Computed values

| compound | space group | system | functional | remark | E_vac − E_F [eV] |
|---|---|---|---|---|---|
| Cl2CuLi4N | Immm, no. 71 | (1 0 0) facet, 9.0 Å thick film | MS0 | - | 3.10 |
| LaAlGe2 | Cmcm | (001) surface, 11.8 Å film | DFT (PBEsol) | - | 3.69 |
| Hf2Se6Ti | - | neutral Hf on the Ti site in a sheet, supercell of 36 atoms | DFT (PBEsol) | - | 5.23 |
| O6Ti2W | - | film, in (10-10) orientation,, ~13 Å thick, indexed on the ordered crystal's axes | LDA+U | - | 3.82 |
| In2PdSn4Sr2 | I4/mmm, no. 139 | (1 0 1) facet, 11.4 Å thick film | DFT (r2SCAN) | - | 3.78 |
| AgInSn | R3m, no. 160 | (11-20) facet, 6.7 Å thick film | DFT (PBEsol) | - | 4.24 |
| AgBrCl | - | neutral Br on the Cl site in a sheet, supercell of 36 atoms | DFT (PBEsol) | doubtful | 6.14 |
| Al3CoIrRh | P4mm, no. 99 | (1 1 0) facet, 4.2 Å thick film | DFT (PBEsol) | - | 4.84 |
| InMgSc3 | Cmcm, no. 63 | (0 0 1) facet, 9.3 Å thick film | DFT (r2SCAN) | - | 3.61 |
| YCo2BGe | - | (100) film, about 7 Å thick (on the ordered crystal's own axes), with Pt for the outermost Co | HSE12 | - | 4.07 |
| AgAu | P-6m2, no. 187 | (11-20) facet, 5.7 Å thick film | DFT (r2SCAN) | - | 4.53 |
| BiSeSn | P3m1, no. 156 | ultrathin sheet, 2 layers thick | hybrid DFT (HSE06) | doubtful | 3.62 |
| CuLaRuY | F-43m, no. 216 | (1 1 0) facet, 7.3 Å thick film | WC | - | 2.64 |
| Ni2Se3Sn | P-3m1, no. 164 | (0001) facet, 15.2 Å thick film | r²SCAN-L | - | 4.58 |
| CoTi | Pnma, no. 62 | (0 1 0) facet, 6.1 Å thick film | DFT (r2SCAN) | - | 4.44 |
| Pt6Cu5As | Immm | (001) surface, 5.9 Å film | DFT (PBEsol) | - | 5.27 |
| Al2Sn4Sr3 | C2/m, no. 12 | (0 1 0) facet, 9.1 Å thick film | DFT (PBEsol) | - | 3.49 |
| CrNbCN | R3m | (11-20) surface, 7.6 Å film | DFT (PBEsol) | - | 4.10 |
| Al2ScSi | I-4m2, no. 119 | (1 0 0) facet, 5.8 Å thick film | DFT (PBEsol) | - | 3.85 |
| Bi2GaHf6 | P-62m, no. 189 | (10-10) facet, 19.7 Å thick film | TASK | - | 3.40 |
| Cu2Nb | P6/mmm, no. 191 | (10-11) facet, 10.5 Å thick film | N12 | - | 4.02 |
| GeHf4N2P | P-6m2, no. 187 | (11-20) facet, 8.2 Å thick film | DFT (r2SCAN) | - | 3.55 |
| CoNi2Zn | R-3m, no. 166 | (11-20) facet, 5.0 Å thick film | DFT (r2SCAN) | - | 4.38 |
| Nb2Ru3Ti | P4/mmm, no. 123 | (1 0 1) facet, 11.6 Å thick film | HISS | - | 4.09 |